Computed values

harmonic transition-state theory on r2SCAN+rVV10//rev-vdW-DF2 run on the reaction Cu(hfac)(vtms)* → Cu(hfac)* + vtms* on Al-terminated θ-CuAl2(001) precovered with 5.5 CH3 per nm², 1.83 nm² cell, hfac: hexafluoroacetylacetonate, vtms: vinyltrimethylsilane, SiC5H12 (remark: the same calculation in rev-vdW-DF2 missed its lab check on clean surfaces' barriers; the saddle has no imaginary mode on a rigid slab; the surface itself rearranges; the layer rearranges into a higher form than its reference, and a lower one may exist; may be too fast, as any rise to the separated fragments isn't counted; further bonds break past the saddle) finished: log₁₀ of the reaction probability per gas-surface collision at 300 °C, without blocking by the layer = 0.0
harmonic transition-state theory on r2SCAN+rVV10//rev-vdW-DF2 run on reaction MoCp(CO)2(NO)* → Mo(cyclo[CCHCHCHCH])(CO)2(NO)* + H* on Mo(110) precovered with 1.7 (Cp) per nm², surface cell area 1.75 nm² (remark: the same calculation in rev-vdW-DF2 missed its lab check on clean surfaces' barriers; the barrier may be too high, as the path starts above the reactants' lowest state; may be too fast, as any rise to the separated fragments isn't counted) finished: log₁₀ of the reaction probability per gas-surface collision at 300 °C, without blocking by the layer = 0.0
harmonic transition-state theory on rev-vdW-DF2 run on reaction Ru(EtCp)(dmpd)* → Ru(CH3C(CH)CHC(CH2)CH3)(EtCp)* + H* on Ru(0001) precovered with 1.3 dmpd per nm², 1.59 nm² cell, dmpd: 2,4-dimethylpentadienyl (remark: this method missed its lab check on clean surfaces' barriers; any barrier to entering the layer is left out; may be too fast, as any rise to the separated fragments isn't counted) finished: log₁₀ of the reaction probability per gas-surface collision at 300 °C, without blocking by the layer = -0.1
harmonic transition-state theory on r2SCAN+rVV10//rev-vdW-DF2 run on RhCl(CO)2* → Rh(CO)2* + Cl* on Rh(111) precovered with 23.8 B/nm², surface cell area 1.01 nm² (remark: the same calculation in rev-vdW-DF2 missed its lab check on clean surfaces' barriers; the layer has a lower arrangement that the search missed; the barrier may be too high, as the path starts above the reactants' lowest state; the saddle has no imaginary mode on a rigid slab; the surface itself rearranges; the layer rearranges into a lower form than its reference; the slab's lower magnetic state isn't used; may be too fast, as any rise to the separated fragments isn't counted) finished: log10 of the fraction of gas-phase collisions with the surface that lead to reaction at 300 °C = 0.0
harmonic transition-state theory on r2SCAN+rVV10//rev-vdW-DF2 run on (CH3)3CNH2* → CH3C(CH2)(CH3)NH2* + H* on Ir(111) precovered with 11.6 F/nm², surface cell area 1.03 nm² (remark: the same calculation in rev-vdW-DF2 missed its lab check on clean surfaces' barriers; any barrier to entering the layer is left out; may be too fast, as any rise to the separated fragments isn't counted) finished: log₁₀ of the reaction probability per gas-surface collision at 300 °C, without blocking by the layer = 0.0
harmonic transition-state theory on optB88-vdW//rev-vdW-DF2 run on the reaction Ti(N(CH3)2)2Cl2* → Ti(N(CH3)2)Cl2* + N(CH3)2* on Si-terminated C54-TiSi2(111) precovered with 17.6 Si per nm², 1.36 nm² cell (remark: the same calculation in rev-vdW-DF2 missed its lab check on clean surfaces' barriers; the layer has a lower arrangement that the search missed; the saddle has no imaginary mode on a rigid slab; counts from the reactant's rearranged layer; the search may have missed a lower arrangement of the layer; DFT didn't follow the whole path) finished: log10 of the fraction of gas-phase collisions with the surface that lead to reaction at 300 °C = 0.0
harmonic transition-state theory on optB88-vdW//rev-vdW-DF2 run on reaction HCl* → Cl* + H* on Si-terminated tetragonal MoSi2(112) precovered with 8.1 Cl per nm², surface cell area 1.24 nm² (remark: the same calculation in rev-vdW-DF2 missed its lab check on clean surfaces' barriers; the layer has a lower arrangement that the search missed; the surface itself rearranges; counts from the reactant's rearranged layer; the top may be too high, as its layer is in a higher form than the reactant's; may include a further rebuilding of the surface) finished: log₁₀ of the reaction probability per gas-surface collision at 300 °C, without blocking by the layer = -8.9
harmonic transition-state theory on RPBE//rev-vdW-DF2 run on reaction AlCl3* → AlCl2* + Cl* on Al/Ni-terminated NiAl(110) precovered with 7.5 Cl per nm², surface cell area 0.94 nm² (remark: the barrier may be too high, as the path starts above the reactants' lowest state; the saddle has no imaginary mode on a rigid slab; any barrier to entering the layer is left out; may be too fast, as any rise to the separated fragments isn't counted) finished: log₁₀ of the reaction probability per gas-surface collision at 300 °C, without blocking by the layer = -24.0
harmonic transition-state theory on optB88-vdW//rev-vdW-DF2 run on the reaction Si3H8* → SiH3SiH2* + SiH3* on Ru/Si-terminated CsCl-type RuSi(110) (remark: the same calculation in rev-vdW-DF2 missed its lab check on barriers; the barrier may be too low, as DFT didn't follow the whole path; it probably has a faster way to split) finished: log10 of the fraction of gas-phase collisions with the surface that lead to reaction at 300 °C = 0.0